Computed values

ordered Mg0.5Cd0.5F2 (P4/mmm), neutral antisite cadmium on the magnesium sublattice (CdMg), 24-atom supercell, referenced to the pure elements; PBEsol; defect formation enthalpy ΔHf: 3.7 eV
S1 Se1 Te2 Zn4 (P3m1), neutral tellurium vacancy defect (VTe) (site 1 of 2), 32-atom supercell, referenced to the pure elements; PBE; defect formation enthalpy ΔHf: 2.7 eV
Mo1 S1 Se1 (P3m1), neutral interstitial molybdenum (Mo_i), 36-atom supercell, referenced to the pure elements; LDA (remark: doubtful: it includes the strain energy of another functional's geometry); defect formation enthalpy ΔHf: 2.9 eV
ordered W0.5Mo0.5S2 (P-3m1), neutral interstitial molybdenum (Mo_i), 48-atom supercell, referenced to the pure elements; optB86b-vdW (remark: doubtful: it includes the strain energy of another functional's geometry); defect formation enthalpy ΔHf: 2.7 eV
As1 Cr1 La1 S1 (P4/nmm), neutral lanthanum vacancy defect (VLa), 32-atom supercell, referenced to the pure elements; PBE (remark: doubtful: it includes the strain energy of another functional's geometry); defect formation enthalpy ΔHf: 6.0 eV
Hf1 Mg4 O8 Ti1 (C2/m), neutral antisite titanium on the magnesium sublattice (TiMg) (4-fold site), 28-atom supercell, referenced to the pure elements; PBEsol (remark: doubtful); defect formation enthalpy ΔHf: 0.9 eV
Mg4 S2 Se1 Te1 (P3m1), neutral magnesium vacancy defect (VMg) (next to 3 S and 1 Se), 32-atom supercell, referenced to the pure elements; SevenNet-l3i5 (machine-learned potential); defect formation enthalpy ΔHf: 4.4 eV
Al1 C2 Nb2 Ti1 (P3m1), neutral antisite aluminum on the titanium sublattice (AlTi) (6-fold site), 48-atom supercell, referenced to the pure elements; PBEsol; defect formation enthalpy ΔHf: 3.3 eV
Cu2NF (P-4m2), neutral F vacancy, 32-atom cell, from the pure elements; PBE; defect formation enthalpy ΔHf: 3.3 eV
ordered Zr0.25Ti0.75Si (Pm), neutral zirconium vacancy defect (VZr), 32-atom supercell, referenced to the pure elements; SevenNet-0 (machine-learned potential); defect formation enthalpy ΔHf: 3.1 eV
C15 ScAl2, neutral antisite aluminum on the scandium sublattice (AlSc), 24-site supercell, μ_Sc at the Sc-rich limit; PBE; defect formation enthalpy ΔHf: 2.5 eV
Sr3Al3Si2TaO14 (P321), neutral O vacancy (next to 1 Al and 1 Ta), 46-atom cell, from the pure elements; LDA (remark: doubtful: it includes the strain energy of another functional's geometry); defect formation enthalpy ΔHf: 6.9 eV
2H-tantalum disulphide, neutral nitrogen interstitial defect (N_i), 24-site supercell, μ_S at the S-rich limit; PET-OMAD-S (machine-learned potential) (remark: doubtful: it includes the strain energy of another functional's geometry); defect formation enthalpy ΔHf: 1.5 eV
dilithium cuprate (Immm), neutral interstitial lithium (Li_i), 25-atom supercell, referenced to the pure elements; PBE; defect formation enthalpy ΔHf: -0.3 eV
Nb1 Si4 Ti3 (Pmmm), neutral antisite silicon on the niobium sublattice (SiNb), 32-atom supercell, referenced to the pure elements; PBEsol (remark: doubtful: it includes the strain energy of another functional's geometry); defect formation enthalpy ΔHf: 0.9 eV
zinc-blende GaSb (F-43m), neutral Li interstitial, 32-atom cell, Ga-rich; SevenNet-l3i5 (machine-learned potential); defect formation enthalpy ΔHf: -0.6 eV
Mg1 O3 Zn2 (P3m1), neutral oxygen vacancy defect (VO) (site 5 of 6), 36-atom supercell, referenced to the pure elements; SevenNet-l3i5+D3(BJ) (machine-learned potential); defect formation enthalpy ΔHf: 4.6 eV
K6Si2O7 (P21/c), neutral K vacancy (site 2 of 3), 30-atom cell, from the pure elements; r2SCAN; defect formation enthalpy ΔHf: 3.6 eV
YSc2N3 (P2/m), neutral N vacancy (site 3 of 4), 24-atom cell, from the pure elements; MACE-MPA-0 (machine-learned potential); defect formation enthalpy ΔHf: 3.2 eV
Rb2MnS2 (Ibam), neutral H interstitial, 30-atom cell, from the pure elements; PBE (remark: not the ground state); defect formation enthalpy ΔHf: 0.8 eV
Ge1 Si2 (P-3m1), neutral silicon vacancy defect (VSi) (next to 1 Ge and 3 Si), 24-site supercell, μ_Si at the Si-rich limit; SevenNet-0 (machine-learned potential); defect formation enthalpy ΔHf: 1.1 eV
Ga2AlN3 (Cm), neutral N vacancy (site 3 of 6), 36-atom cell, from the pure elements; r²SCAN+D4 (remark: doubtful: it includes the strain energy of another functional's geometry); defect formation enthalpy ΔHf: 4.5 eV
C4 Si3 Ta1 (P3m1), neutral interstitial carbon (C_i), 32-atom supercell, referenced to the pure elements; PET-MAD-S 1.6 (machine-learned potential); defect formation enthalpy ΔHf: 2.7 eV
Ti3VSi2C2 (P3m1), neutral C vacancy (next to 3 Ti and 3 V), 32-atom cell, from the pure elements; PBEsol (remark: doubtful); defect formation enthalpy ΔHf: 2.6 eV